Simulation summary

formula & method & remark & result \\
\hline
Ga22Te53S25 glass & r2SCAN+rVV10 & a learned potential made the glass; the alloy has partly unmixed; its conductivities tend to be high & Cahill-Pohl minimum thermal conductivity at 300 K 0.30 W/(m K); Cahill-Pohl minimum thermal conductivity at high temperature 0.30 W/(m K); longitudinal speed of sound 2.54 km/s; transverse speed of sound 1.41 km/s \\
HfO1.195N0.537 glass & r2SCAN+rVV10 & a learned potential made the glass; this method failed its lab check; its conductivities tend to be low & Allen-Feldman thermal conductivity (100 K) 0.416 W/(m K); Allen-Feldman thermal conductivity (150 K) 0.564 W/(m K); Allen-Feldman thermal conductivity (200 K) 0.680 W/(m K); Allen-Feldman thermal conductivity (250 K) 0.767 W/(m K); Allen-Feldman thermal conductivity (400 K) 0.909 W/(m K); Allen-Feldman thermal conductivity (500 K) 0.954 W/(m K) \\
amorphous Al57Hf43 oxynitride with 50% N & DFT (r2SCAN) & a learned potential made the glass & static dielectric constant 17.023 \\
49.5Ta2O5-16.2Al2O3-14.4Nb2O5-19.8HfO2 glass (mol%) & r2SCAN+rVV10 & a learned potential made the glass & electronic dielectric constant 4.06; static dielectric constant 16.1 \\